TiZnGe (I4/mmm) / r2SCAN / bulk modulus K: 122 GPa
triclinic BaMg3Ga2Ge2O10Cl2 (P-1) / a search for surface states (r2SCAN) / theoretical total in-gap energy width of surface states: 0.07 eV / theoretical extent of occupied surface states into the band gap: 0.07 eV / theoretical energy depth to which empty surface states extend into the bandgap: 0.00 eV
tetragonal TaPt10Cu4 (I4/m) / r2SCAN / ρ_calc: 18.25 g/cm³ / formation energy ΔEcp relative to the most competing phases: 41 meV/atom / crystal binding energy relative to isolated atoms: 5.67 eV/atom / DOS at the Fermi level: 0.48 per eV per atom
trigonal InAlTeO6 (P312) / r2SCAN+rVV10 / cell volume per atom: 11.0 Å^3/atom
(001) orthorhombic Ta2N3 surface (Cmcm) / r2SCAN / electron work function: 3.66 eV
SrCu3O4 (Cmmm) / r2SCAN+U / theoretical VBM–CBM gap: 1.39 eV
(100) tetragonal YVO4 surface (I41/amd) / r2SCAN+rVV10 / surface formation energy: 0.79 J m-2
Ni13Pd2 (P-1), (012) surface / r2SCAN / surface formation energy: 2.03 J m-2
triclinic Hf7SnO16 (P1) / HSE06 / theoretical band gap in the presence of spin-orbit coupling: 5.16 eV
monoclinic Zr19TiSnSb12N3 (Cm) / r2SCAN / formation energy from the elements: -0.95 eV/atom
monoclinic Hf4O7(CO3) (P21) / HSE06 / theoretical direct band gap: 5.45 eV
Pt2CuAl (I4/mmm) / r2SCAN+rVV10 / bulk modulus K: 225 GPa